DFT results

Calculations on a Ga atom (with a share of the trapped electrons; neighbours O at 1.89, 1.91 and 1.94 Å; nearest metal Zn at 2.55 Å; 1.39 Å from the defect) at an O vacancy (charge 0; the missing O was bonded to 2 In, 1 Ga and 1 Zn; nearest metals Ga at 1.4 Å, Zn at 1.6 Å, In at 2.5 Å, In at 2.9 Å and Ga at 3.1 Å) in amorphous InGaZnO4 of low density (5.53 g/cm³) with r2SCAN ΔSCF (remark: not checked against measurements; a learned potential made the glass) yield a Ga 2p chemical shift in binding energy, referenced to the average of all Ga sites in the defect-free film of -0.28 eV.